reactant complex of the gas-phase reaction Mo(MeCp)(CO)2(NO) + Si(NH2)4 → Mo(NHSi(NH2)3)(CO)2(NO) + MeCpH, singlet; second reactant: a molecular model of an amino group; surface modeled: silicon nitride; MeCpH: 1-methylcyclopentadiene; r2SCAN-D4//ωB97X-D3(BJ) (remark: not checked against measurements); 298 K enthalpy referenced to the isolated reactants -22.1 kJ mol⁻¹
zinc-blende AsGa (space group F-43m), defect pair of gallium-site copper and a vacancy on the arsenic sublattice, charge -1, atom: As with 1 Cu at 2.30 Å and 3 Ga at 2.41 to 2.43 Å, 2.3 Å from the defect; r2SCAN ΔSCF (remark: such values missed their lab check; one k-point can split like atoms by about 0.3 eV); As 3d core-level shift relative to the perfect crystal -0.71 eV; initial-state contribution to the As 3d core-level shift relative to the perfect crystal -0.73 eV; screening contribution to the As 3d binding-energy shift with respect to the pristine crystal 0.02 eV